We ran r²SCAN on alpha-Ti$_3$SiC$_2$ and found that its root-mean-square displacement of Ti along one axis at 298 K is 0.053 angstrom, its root-mean-square displacement of Si along one axis at 298 K is 0.096 angstrom and its root-mean-square displacement of C along one axis at 298 K is 0.059 angstrom. When U$_2$NiO$_6$ (P321) is calculated with r2SCAN+U, the root-mean-square displacement of Ni along one axis at 298 K is 0.072 angstrom, the root-mean-square displacement of U along one axis at 298 K is 0.060 angstrom and the root-mean-square displacement of O along one axis at 298 K is 0.088 angstrom. We ran r²SCAN on FeSc$_3$C$_4$ (Immm) and found that its root-mean-square displacement of Sc along one axis at 298 K is 0.059 angstrom, its root-mean-square displacement of Fe along one axis at 298 K is 0.058 angstrom and its root-mean-square displacement of C along one axis at 298 K is 0.065 angstrom. When V3AlC2 (P63/mmc) is calculated with r²SCAN, the root-mean-square displacement of V along one axis at 298 K is 0.050 angstrom, the root-mean-square displacement of Al along one axis at 298 K is 0.072 angstrom and the root-mean-square displacement of C along one axis at 298 K is 0.057 angstrom. We ran r²SCAN on Ba7Ir(BO3)6 (R-3) and found that its root-mean-square displacement of Ba along one axis at 298 K is 0.099 angstrom, its root-mean-square displacement of Ir along one axis at 298 K is 0.069 angstrom, its root-mean-square displacement of B along one axis at 298 K is 0.088 angstrom and its root-mean-square displacement of O along one axis at 298 K is 0.105 angstrom. When Ti3InN (Cmcm) is calculated with r²SCAN, the root-mean-square displacement of Ti along one axis at 298 K is 0.067 angstrom, the root-mean-square displacement of In along one axis at 298 K is 0.071 angstrom and the root-mean-square displacement of N along one axis at 298 K is 0.068 angstrom. When Rb$_3$Se$_2$S (P$\bar{6}$2m) is calculated with r2SCAN+rVV10, the root-mean-square displacement of Rb along one axis at 298 K is 0.162 angstrom, the root-mean-square displacement of Se along one axis at 298 K is 0.160 angstrom and the root-mean-square displacement of S along one axis at 298 K is 0.159 angstrom. When AuAg$_3$Se$_2$ (I4$_1$32) is calculated with r²SCAN, the root-mean-square displacement of Ag along one axis at 298 K is 0.156 angstrom, the root-mean-square displacement of Au along one axis at 298 K is 0.147 angstrom and the root-mean-square displacement of Se along one axis at 298 K is 0.139 angstrom. We ran r²SCAN on Ni$_2$CeAs$_2$ (P4/nmm) and found that its root-mean-square displacement of Ce along one axis at 298 K is 0.077 angstrom, its root-mean-square displacement of Ni along one axis at 298 K is 0.102 angstrom and its root-mean-square displacement of As along one axis at 298 K is 0.081 angstrom. When B1 ZnO is calculated with r²SCAN, the root-mean-square displacement of Zn along one axis at 298 K is 0.075 angstrom and the root-mean-square displacement of O along one axis at 298 K is 0.080 angstrom. When ZnSr$_2$AsP (Cmc2$_1$) is calculated with r2SCAN+rVV10, the root-mean-square displacement of Sr along one axis at 298 K is 0.099 angstrom, the root-mean-square displacement of Zn along one axis at 298 K is 0.112 angstrom, the root-mean-square displacement of As along one axis at 298 K is 0.090 angstrom and the root-mean-square displacement of P along one axis at 298 K is 0.094 angstrom. We ran r²SCAN on rhombohedral NdOF (R-3m) and found that its root-mean-square displacement of Nd along one axis at 298 K is 0.064 angstrom, its root-mean-square displacement of O along one axis at 298 K is 0.076 angstrom and its root-mean-square displacement of F along one axis at 298 K is 0.090 angstrom.